| compound | case | theory | remark | segregation energy from the same defect in bulk TiSi2 (negative if bound) [eV] |
|---|---|---|---|---|
| diffusion of the Ti self-interstitial along the coincidence interface of C54 TiSi2(001) with bcc Ta(110) | matched at 6:15 surface cells, rotated by 10.7°, Ta strained by 1.6% and 0.2%, with a the shortest axis and c the longest | r2SCAN | this method missed its lab check; an idealized interface | -3.15 |
| diffusion of the Si self-interstitial along the metastable form of the coincidence interface of C54 TiSi2(001) with N-terminated wurtzite AlN(000-1) | lattice-matched with 4:9 surface cells at a relative rotation of 0.1°, AlN lattice strained 2.5% and 1.9%, lattice parameters ordered a < b < c | PBEsol | the same calculation in r2SCAN missed its lab check; an idealized interface; the defect's lowest form includes an antisite, and might come apart; the clean interface may be only metastable | -2.42 |
| diffusion of the Ti self-interstitial along the coincidence interface of C54 TiSi2(001) with Ru(0001) | matched at 1:3 surface cells, rotated by 29.9°, Ru strained by 2% and 1.4%, with a the shortest axis and c the longest | PBEsol | the same calculation in r2SCAN missed its lab check; an idealized interface; metastable, as the host can rebuild around the defect; the defect's lowest form includes an antisite, and might come apart | -0.49 |
| diffusion of the Si self-interstitial along the (011) twin boundary in C54 TiSi2 | axes labelled shortest to longest as a, b, c | r2SCAN | not checked against measurements | -1.12 |